Compound, Theory, Remark, Reaction energy (each species adsorbed separately) [eV]
Rh(C2H4)* → Rh* + C2H4* on the Al/Rh-terminated (110) surface of RhAl, RPBE//rev-vdW-DF2, this method puts whole depositions too far uphill, 0.41
the reaction Ta(CH3CH(CH2)CH3)Cl4* → Ta(CH3C(CH2)CH3)Cl4* + H* on Al-terminated Al3Ta(110), rev-vdW-DF2, this method puts whole depositions too far uphill, 0.61